MnB in Cmcm, Co substituting for Mn, 1 in 12
functional: AM05
density of states within about 0.4 eV of the Fermi level: 0.685 states/eV per atom
spin polarisation near the Fermi level: 14.69 %
net spin moment of the cell: 19.27 μB
largest spin moment on one atom: 1.731 μB

Ti6CoCu5 in Cmm2
functional: HSE06
density of states within about 0.4 eV of the Fermi level: 0.485 states/eV per atom

rhombohedral C2 Mo1 Ta1 V1 in R3m, neutral Va_Mo center, simulation box of 35 atoms
functional: r2SCAN
density of states within about 0.4 eV of the Fermi level: 0.506 states/eV per atom

monoclinic Ge3 Si5 Ti3 Zr1 in P2, In_Ge center (next to 2 Ge, 3 Si, 3 Ti and 2 Zr), on 1 of 9 sublattice sites
functional: LDA
density of states within about 0.4 eV of the Fermi level: 0.416 states/eV per atom

orthorhombic Ir1 Si1 Ta1 in Pnma, neutral v_Ta center, simulation box of 24 atoms
functional: PBEsol
density of states within about 0.4 eV of the Fermi level: 0.468 states/eV per atom

rhombohedral Hf2 Se3 in R-3, S_Se center, 16.7% S substitution
functional: r2SCAN
density of states within about 0.4 eV of the Fermi level: 0.386 states/eV per atom

orthorhombic Bi1 In2 Se4 in Imma
functional: r²SCAN+SOC
density of states within about 0.4 eV of the Fermi level: 0.311 states/eV per atom

In4AsSb3 in P-1
functional: PBEsol
density of states within about 0.4 eV of the Fermi level: 0.554 states/eV per atom

orthorhombic Co1 La3 in Pnma
functional: AM05
density of states within about 0.4 eV of the Fermi level: 1.164 states/eV per atom

monoclinic Al5 As1 Ga3 N7 in Cm, neutral v_Ga center (site 1 of 3), simulation box of 32 atoms
functional: LDA
density of states within about 0.4 eV of the Fermi level: 0.058 states/eV per atom

tetragonal Au2 Ni3 Zn3 in P-4m2, Li_Au center (next to 4 Ni and 8 Zn), 25% Li substitution
functional: PBEsol
remark: doubtful: the k-mesh, or the interpolation on it, may be too coarse
density of states within about 0.4 eV of the Fermi level: 0.521 states/eV per atom

monoclinic C4 Si1 V16 in C2/m, neutral Va_V center (site 2 of 6), simulation box of 42 atoms
functional: PBEsol
density of states within about 0.4 eV of the Fermi level: 0.858 states/eV per atom